Calculated properties

compound & space group & system & theory & remark & result \\
\hline
Ba₃SeF₄ & R-3m, no. 166 & - & r2SCANh & - & formation energy -3.75 eV/atom \\
ThFeB4 & P4/mmm & - & DFT (r2SCAN) & - & net magnetic moment 0.00 μB/atom \\
TiK₃F₆ & P2₁/c, no. 14 & - & r2SCAN+U & the magnetic order is undecided & largest atomic moment 0.72 μB; magnetisation 0.07 T; lead of parallel spins over the best other order 0.0 meV per magnetic atom \\
AuPO₃ & Cc, no. 9 & - & hybrid DFT (HSE06) & - & volume 20.4 Å³/atom \\
MoTi₂Si₆ & C222, no. 21 & compare: mixture & DFT (LDA) & - & volume in LDA 13.31 Å³ per atom; formation energy in LDA -0.645 eV per atom \\
CrBeCs₂Cl₆ & P-1, no. 2 & - & r2SCAN+rVV10 & - & computed band gap 1.21 eV \\
MoVCrO₆ & Pmn2₁, no. 31 & transition: Curie & r2SCAN+U fit to orders & - & Curie-Weiss temperature by the fit to orders 215 K; spin-wave stiffness by the fit to orders 148 meV Å² \\
As4O9F2 & I4/m & - & r2SCAN+D4 & - & computed band gap 3.16 eV \\
Nb₄Cu₃O₁₃ & P-1, no. 2 & - & DFT (r2SCAN) & the magnetic order is undecided & largest atomic moment 0.64 μB; magnetisation 0.00 T; lead of parallel spins over the best other order -7 meV per magnetic atom \\
Fe₃Al₃O₁₂B₂ & P2₁/m, no. 11 & - & DFT (r2SCAN) & - & largest atomic moment 3.62 μB; magnetisation 0.00 T; lead of parallel spins over the best other order -367 meV per magnetic atom \\
V₂O₉P₂F₂ & I4mm, no. 107 & - & r2SCAN+U & - & density 2.69 g/cm³; energy above competing phases 25 meV/atom \\
Tl2PbTeBr2 & I4/mmm & - & DFT (r2SCAN) & - & volume 36.5 Å³/atom \\